DFT results

pyrochlore La2Zr2O7(110)/trigonal Te(10-10) | r2SCAN+rVV10 | work of separation per unit area: 0.29 J/m2 | shortest nearest-neighbour distance across the interface: 2.75 Å | interface dipole potential step ΔV: -0.13 eV
I-43d Sc4C3(110) on Fm-3m BaF2(110) | r2SCAN+rVV10 with HSE06 band edges | barrier height for holes going from the film to the substrate: 6.99 eV | barrier height for electrons going from the substrate to the film: -0.88 eV
Al0.6Ta0.4O1.9–4H-SiC interface | r2SCAN with hybrid band edges (remark: a learned potential made the glass; this method failed a lab check: barrier for electrons) | conduction-band offset ΔEc (insulator minus the semiconductor): 0.766 eV
F-43m GaAs(110) on R-3m AgInO2(01-12) | r2SCAN+rVV10 | work of separation per unit area: 0.84 J/m2 | shortest nearest-neighbour distance across the interface: 1.90 Å | interface dipole potential step ΔV: 0.44 eV
tetragonal BaS3(100)/hexagonal CdS(10-10) | r2SCAN+rVV10 | work of separation per unit area: 0.94 J/m2 | shortest nearest-neighbour distance across the interface: 2.56 Å | interface dipole potential step ΔV: -0.35 eV
bcc Cr(100)/cubic Dy2O3(110) | r2SCAN+rVV10 | shortest nearest-neighbour distance across the interface: 2.01 Å | interface dipole potential step ΔV: 2.47 eV
P4/nmm NdSF(001) on P-4m2 HgCdTe2(001) [zincblende (100)] | r2SCAN+rVV10 | work of separation per unit area: 0.30 J/m2 | shortest nearest-neighbour distance across the interface: 2.91 Å | interface dipole potential step ΔV: 0.10 eV
orthorhombic SrRuO3(010) contact on cubic ZnSe(100) | r2SCAN+rVV10 with HSE06 band edges (remark: this method failed a lab check: a barrier's change between two metals on one substrate) | barrier height ΦBn: 0.81 eV | barrier height ΦBp: 1.53 eV
Ag/InGaAs2(110) interface | r²SCAN | interfacial energy per unit area (γ_int): 0.72 J/m2
I41md NbAs(101) on P6/mmm MgB2(10-11) | r2SCAN+rVV10 | work of separation per unit area: 2.14 J/m2 | shortest nearest-neighbour distance across the interface: 2.03 Å | junction contact potential: 0.92 eV
rhombohedral Al2O3(01-12)/cubic YN(100) | r2SCAN+rVV10 | work of separation per unit area: 2.97 J/m2 | shortest nearest-neighbour distance across the interface: 2.06 Å | interface dipole potential step ΔV: 1.49 eV
TiO2-terminated cubic perovskite-type SrTiO3(001) with a Tl(0001) overlayer | r2SCAN+rVV10 | interfacial spacing d: 2.71 Å
type-B NiSi2(111)/Si(111) contact with Y dopant on the interfacial Ni site, 1.95 x 10^14 cm^-2 | HSE06 (remark: another sort of site lies lower; a lone dopant may differ; an idealized interface; the same calculation in r2SCAN failed its lab check) | electron Schottky barrier height: 0.06 eV | valence-band Schottky barrier: 1.09 eV
In in Ni at 550 K | r²SCAN | free energy of grain boundary segregation: -0.766 eV | E_seg,min: -1.077 eV | solute misfit volume: 8.684 Å3
monoclinic ScAl3N4(010) [wurtzite (11-20)]/tetragonal BaCu2O2(100) | r2SCAN+rVV10 | work of separation per unit area: 2.06 J/m2 | shortest nearest-neighbour distance across the interface: 1.85 Å | interface dipole potential step ΔV: 1.40 eV
PbHfO3/LaIn0.75Sc0.25O3 heterojunction on PbHfO3(001) | a dielectric-dependent hybrid+SOC (remark: this method failed a lab check: barrier for electrons) | barrier height for electrons going from the first layer to the second layer: 1.211 eV
TaCr2/ZnO(000-1) interface | r²SCAN | interfacial energy per unit area (γ_int): -1.26 J/m2
In0.375Ga0.625As/GaAs0.4375Sb0.5625 on InP(001) | HSE06+SOC | barrier height for electrons going from the first layer to the second layer: 0.476 eV | barrier height for holes going from the first layer to the second layer: -0.385 eV | calculated bandgap of the first layer: 0.602 eV | calculated bandgap of the second layer: 0.693 eV
Ga2O3(100) (β-gallia type) with an Ir(001) overlayer | r2SCAN+rVV10 (remark: this method failed a lab check: a work of adhesion's change between two substrates) | interface separation energy: 1.16 J/m2 | adhesion energy Wad (capped at twice the metal's surface energy): 1.16 J/m2 | contact angle θ: 132 degrees
film of orthorhombic SrSnO3(001) on orthorhombic P(010) | r2SCAN+rVV10 with HSE06 band edges | barrier height for holes going from the film to the substrate: -2.80 eV | barrier height for electrons going from the substrate to the film: 0.38 eV
cubic LaPt2(110)/rhombohedral SrCN2(01-12) | r2SCAN+rVV10 (remark: this method failed a lab check: work of separation) | work of separation per unit area: 1.08 J/m2
amorphous B0.7Ca0.3O1.35 on GaN | r2SCAN with hybrid band edges (remark: a learned potential made the glass; this method failed a lab check: barrier for electrons) | conduction-band offset ΔEc (insulator minus the semiconductor): 3.398 eV
film of orthorhombic LaYO3(110) on cubic AlP(110) | r2SCAN+rVV10 with HSE06 band edges | barrier height for holes going from the film to the substrate: -1.16 eV | barrier height for electrons going from the substrate to the film: 2.93 eV
LaSn on amorphous HfO2 | r²SCAN (remark: a learned potential made the glass) | workfunction of the detached gate metal: 2.631 eV | unrelaxed interfacial separation energy per unit area: 2.420 J/m2